Calculated properties

When Li2CaGeO4 (lithium calcium germanate) (space group No. 121) is calculated with DFT-r2SCAN, the modulus of elasticity in shear is 51 GPa and the elastic modulus (E) is 130 GPa.

We ran DFT-r2SCAN on Sm2VO4(PO4) (space group No. 12) and found that its modulus of elasticity in shear is 50 GPa and its elastic modulus (E) is 133 GPa.

We ran DFT-r2SCAN on LuAP (LuAP) and found that its modulus of elasticity in shear is 128 GPa and its elastic modulus (E) is 323 GPa.

We ran DFT-r2SCAN on Co4BeGaSi2 (space group No. 166) and found that its modulus of elasticity in shear is 111 GPa and its elastic modulus (E) is 286 GPa.

We ran DFT-r2SCAN on Nd3TaO7 (space group No. 63) and found that its modulus of elasticity in shear is 82 GPa and its elastic modulus (E) is 207 GPa.

We ran r²SCAN+rVV10 on Cs2PbGeBr6 (space group No. 11) and found that its modulus of elasticity in shear is 5.6 GPa and its elastic modulus (E) is 14.6 GPa.

We ran DFT-r2SCAN on LuRu2In (space group Fm-3m) and found that its modulus of elasticity in shear is 63 GPa and its elastic modulus (E) is 166 GPa.

We ran DFT-r2SCAN on NaInSnO4 (space group No. 62) and found that its modulus of elasticity in shear is 59 GPa and its elastic modulus (E) is 151 GPa.

We ran DFT-r2SCAN on Yb2GaSi2 (space group P4/mbm) and found that its modulus of elasticity in shear is 54 GPa and its elastic modulus (E) is 128 GPa.

We ran DFT-r2SCAN on ScTiAl3C4 (space group No. 186) and found that its modulus of elasticity in shear is 143.5 GPa and its elastic modulus (E) is 343 GPa.

When LaTcSi3 (space group No. 107) is calculated with DFT-r2SCAN, the modulus of elasticity in shear is 46.6 GPa and the elastic modulus (E) is 122 GPa.

We ran r²SCAN+rVV10 on RaBaZnN2 (space group No. 123) and found that its modulus of elasticity in shear is 23 GPa and its elastic modulus (E) is 62 GPa.

We ran DFT-r2SCAN on Ge2ON2 (space group No. 36) and found that its modulus of elasticity in shear is 66 GPa and its elastic modulus (E) is 157 GPa.

When 2H-YCuO2 is calculated with DFT-r2SCAN, the modulus of elasticity in shear is 36 GPa and the elastic modulus (E) is 99 GPa.

When cubic antiperovskite Sr3BiN is calculated with r²SCAN+rVV10, the modulus of elasticity in shear is 41.6 GPa and the elastic modulus (E) is 97.4 GPa.

When Nb6GaTe (space group Pm-3) is calculated with DFT-PBEsol, the modulus of elasticity in shear is 78 GPa and the elastic modulus (E) is 204 GPa.